Calculated properties

1. rhombohedral AlLaO3: SCAN conduction-band effective mass 0.77 m_0
2. CsAuAgCl3 (Ama2): DFT-PBE conduction-band effective mass 0.99 m_0
3. ordered PbS0.9Se0.1 (C2/m): r2SCAN+rVV10 (remark: doubtful) conduction-band effective mass 0.17 m_0
4. Sb3AsSe3 (R3m), +1.2% [1-100] uniaxial strain: DFT (LDA) (remark: doubtful) conduction-band effective mass 0.95 m_0